Relaxed structures from a DFT study of a Si dangling bond (backed by two Si and one Ge, a model of the Pb1 centre) near the interface of SiO2 on Si0.5Ge0.5(001) strained to Si

They can include metastable forms and reference structures, such as a clean host or a free molecule. Learned potentials proposed many of the starting structures, and made any amorphous part.

A reaction's end (Ge44H7O69Si89, charge -1), relaxed in HSE06:
209
Lattice="10.8886 0 0 0 10.8886 0 0.5626 0.159 30.5215" pbc="T T T"
O 2.872 8.157 0.145
O 8.376 2.673 0.271
Si 4.415 4.153 0.641
Si 1.702 7.082 0.597
Si 3.942 9.318 0.636
Si 1.326 1.235 0.716
Si 7.287 1.543 0.776
Si 7.516 7.351 0.775
Si 9.154 9.108 0.753
Si 9.445 3.785 0.856
Si 2.816 5.401 1.875
Ge 5.63 8.229 1.948
Si 8.315 5.497 2.013
Ge 0.147 8.229 1.973
Si 2.808 10.867 2.012
Ge 5.723 2.796 2.062
Si 8.287 10.821 2.121
Ge 0.116 2.635 2.179
Ge 4.213 6.769 3.314
Ge 4.214 1.386 3.365
Si 1.545 4.088 3.396
Ge 9.717 6.794 3.439
Si 1.494 9.55 3.442
Si 7.023 4.162 3.483
Si 6.886 9.556 3.487
Ge 9.625 1.267 3.562
Si 2.882 8.177 4.748
Si 2.889 2.77 4.793
Ge 5.559 5.438 4.839
Si 8.308 8.198 4.797
Si 8.326 2.768 4.857
Ge 0.181 5.397 4.854
Ge 0.148 10.812 4.935
Ge 5.535 10.9 4.872
Ge 1.549 1.391 6.23
Ge 6.966 1.399 6.248
Si 4.193 4.088 6.24
Ge 1.575 6.82 6.218
Ge 6.978 6.83 6.227
Si 4.158 9.513 6.22
Si 9.67 4.069 6.256
Si 9.61 9.489 6.276
Si 2.873 5.427 7.646
Si 8.307 5.408 7.612
Ge 0.15 8.173 7.639
Ge 5.578 8.219 7.637
Si 2.841 10.857 7.623
Si 8.291 10.871 7.645
Ge 0.159 2.75 7.674
Ge 5.585 2.777 7.654
Ge 4.18 1.362 9.01
Si 6.99 4.1 9.05
Ge 9.652 6.766 9.025
Si 1.511 9.536 9.04
Ge 9.63 1.355 9.071
Si 1.55 4.095 9.058
Ge 4.205 6.815 9.065
Si 6.952 9.556 9.053
Si 2.89 2.754 10.438
Si 2.849 8.221 10.448
Si 8.304 8.172 10.382
Ge 5.552 10.899 10.444
Si 8.297 2.764 10.472
Ge 5.613 5.423 10.464
Ge 11.036 5.397 10.461
Ge 11.026 10.847 10.474
Ge 1.558 1.374 11.842
Si 9.595 9.479 11.806
Ge 6.901 1.413 11.879
Si 4.228 4.078 11.854
Si 9.656 4.077 11.878
Ge 1.537 6.806 11.856
Ge 7.013 6.823 11.861
Si 4.162 9.583 11.851
Si 8.214 10.799 13.148
Si 2.911 5.415 13.229
Ge 10.953 8.143 13.232
Ge 5.581 8.249 13.184
Ge 11.056 2.73 13.252
Si 8.343 5.43 13.284
Si 2.863 10.91 13.311
Ge 5.553 2.809 13.383
Ge 9.576 1.254 14.475
Si 1.572 4.1 14.616
Ge 4.271 6.844 14.603
Si 1.461 9.492 14.566
Si 7.049 4.133 14.738
Si 6.909 9.544 14.652
Ge 4.146 1.412 14.833
Ge 9.658 6.77 14.773
Si 2.803 8.17 15.929
Si 10.917 10.771 15.863
Si 8.471 2.718 15.969
Ge 11.078 5.301 16.101
Ge 5.824 5.696 16.097
Si 8.252 8.234 16.063
Si 2.95 3.02 16.205
Ge 5.621 10.902 16.155
O 0.956 0.993 16.605
Si 4.207 4.609 17.323
Si 1.795 6.577 17.319
Si 3.987 9.593 17.328
Si 9.412 9.77 17.34
Si 7.332 1.219 17.358
Si 9.867 3.793 17.498
Si 0.638 2.164 17.708
O 2.172 2.764 17.662
O 3.076 5.688 17.85
Ge 6.947 7.164 17.765
O 8.391 10.951 17.872
H 3.06 10.547 18
O 4.985 3.997 18.619
O 1.094 7.271 18.621
O 6.774 2.033 18.664
O 9.96 8.981 18.675
Si 5.331 8.541 18.878
O 11.213 1.311 19.071
Si 6.287 3.405 19.361
H 1.46 4.615 19.426
Si 10.64 7.694 19.394
O 7.497 4.474 19.487
H 0.72 4.565 19.49
O 9.611 6.439 19.476
Si 8.043 6.002 19.635
O 5.911 9.829 19.744
O 4.741 7.517 20.03
Si 10.895 1.253 20.634
O 5.792 3.064 20.849
O 11.085 8.15 20.884
O 9.302 1.149 20.989
O 7.783 6.337 21.231
Si 5.624 10.374 21.241
O 0.685 10.781 21.222
O 4.632 0.753 21.333
O 0.604 2.571 21.326
O 3.22 2.927 21.551
Si 4.566 7.638 21.634
Si 4.69 2.316 21.74
Si 10.941 9.433 21.845
O 7.028 10.841 21.868
O 1.566 4.916 22.048
O 3.052 7.207 21.999
Si 8.589 0.208 22.101
O 4.913 9.165 22.064
O 9.358 9.675 22.111
Si 1.763 3.295 22.16
O 5.551 6.664 22.456
Si 7.051 6.109 22.653
Si 2.35 6.051 22.878
O 7.007 4.551 23.122
O 0.79 9.152 23.25
O 5.216 2.533 23.262
O 8.756 0.901 23.547
O 1.587 2.757 23.671
O 3.515 5.246 23.657
O 7.739 6.948 23.864
O 1.396 6.717 23.992
Si 6.229 3.495 24.077
H 2.051 3.199 24.385
Si 0.685 8.088 24.449
O 10.046 7.753 24.771
O 7.242 2.552 24.908
Si 8.121 1.2 24.985
O 5.384 4.339 25.175
Si 3.972 5.106 25.181
Si 8.606 7.222 25.197
O 7.211 10.816 25.454
O 1.369 8.693 25.765
O 2.796 4.207 25.855
O 4.104 6.558 25.856
O 9.355 1.458 25.999
O 8.755 5.828 26.026
O 7.968 8.369 26.16
O 5.456 8.839 26.236
Si 6.904 9.56 26.433
H 2.869 10.626 26.401
O 0.798 2.684 26.687
Si 4.569 7.666 26.933
Si 2.165 9.457 26.938
Si 10.183 2.237 27.134
Si 2.072 3.562 27.142
O 9.392 3.617 27.48
Si 9.004 5.196 27.492
O 3.257 8.395 27.541
O 3.161 2.622 27.869
O 5.326 4.17 27.936
O 6.935 10.174 27.94
O 5.433 6.854 28.049
O 1.653 4.767 28.119
O 1.115 9.96 28.066
O 10.222 6.032 28.191
O 5.423 1.469 28.271
O 7.636 5.369 28.332
O 10.357 1.177 28.354
Si 4.613 2.839 28.539
Si 6.055 5.465 28.61
Si 6.185 0.238 29.011
Si 0.605 5.535 29.071
Si 11.035 10.771 29.072
O 9.934 9.752 29.696
O 1.427 6.722 29.795
O 5.116 10.228 29.833
H 7.786 7.271 29.867
O 7.268 0.918 29.989
O 4.457 3.15 30.119
O 10.911 4.488 30.138
O 5.792 5.389 30.212
H 2.5 2.283 30.255
O 0.961 0.358 30.376
